Computed values

Crystal & Symmetry & Case & Method & Remark & Formation energy (EF = Eg/2) [eV] \\
\hline
Sr2RhTaO6 & I4/m & tantalum-site titanium, at the allowed chemical potentials that minimize its formation energy & r2SCAN with HSE06 band edges & further charges may be stable & -0.49 \\
Ba2PtZrO6 & Fm-3m & oxygen-site nitrogen, at the allowed chemical potentials that minimize its formation energy & r2SCAN with HSE06 band edges & - & 3.90 \\
HgGa4P4Se & R3m & Se on P's site, site 3a at 0 0 0.05, in the growth that favours it most & r2SCAN with HSE06 band edges & further charges may be stable & 0.65 \\
ScGa7N8 & Cm & vacant nitrogen site, 2a site at x = 0.76, y = 0, z = 0.65, growth conditions giving the lowest defect formation energy & r2SCAN with HSE06 band edges & further charges may be stable & 1.30 \\
Zn3TeSe2 & Cc & Te vacancy, in the growth that favours it most & r2SCAN+rVV10 with HSE06 band edges & - & 2.38 \\
LaMg2NbN4 & Pmn2_1 & magnesium-site aluminum, at the allowed chemical potentials that minimize its formation energy & r2SCAN with HSE06 band edges & further charges may be stable & 0.22 \\
ZnInGaO4 & R3m & zinc-site boron, at the allowed chemical potentials that minimize its formation energy & r2SCAN with HSE06 band edges & further charges may be stable & 0.19 \\
SrLaSbTe & R3m & lanthanum-on-strontium antisite, at the allowed chemical potentials that minimize its formation energy & r2SCAN+rVV10 with HSE06 band edges & - & -0.46 \\
RuMo2Se4 & P-1 & Ru vacancy, in the growth that favours it most & r2SCAN with HSE06 band edges & further charges may be stable & 2.62 \\
AgZn2AlS4 & I-42m & sulfur-site nitrogen, at the allowed chemical potentials that minimize its formation energy & r2SCAN with HSE06 band edges & further charges may be stable & 2.46 \\
CuHg2AlSe4 & I-4 & mercury-site lithium, 2c site (0, 0.5, 0.25), most favorable growth conditions for this defect & r2SCAN+rVV10 with HSE06 band edges & - & 0.27 \\
Sr3SbBO3 & P63/mmc & Tb on Sr's site, site 2b at 0 0 0.25, in the growth that favours it most & r2SCAN with HSE06 band edges & further charges may be stable & 0.76 \\